DFT results

Q: What does GGA-PBEsol give for ordered Al-for-In substitution (1 per 8 In sites) in In1 P1 (F-43m) (cell formula In7AlP8, SG F-43m, charge 0)?
A: The mean lattice constant a (of the host's cell) is 5.826 Å.

Q: What does r²SCAN give for ordered La-for-Mo substitution (1 per 16 Mo sites) in Mo (Im-3m) (neutral Mo15La supercell, space group Pm-3m)?
A: The mean lattice constant a (of the host's cell) is 3.186 Å.

Q: What does r²SCAN give for an ordered alloy with Te on 1 of 8 As sites in GaAs (F-43m) (neutral Ga8As7Te cell of symmetry F-43m)?
A: The mean lattice constant a (of the host's cell) is 5.770 Å.

Q: What does r²SCAN give for ordered Cl-for-N substitution (1 per 8 N sites) in N1 Ti1 (Fm-3m) (neutral Ti8N7Cl cell of symmetry Fm-3m)?
A: The mean lattice constant a (of the host's cell) is 4.342 Å.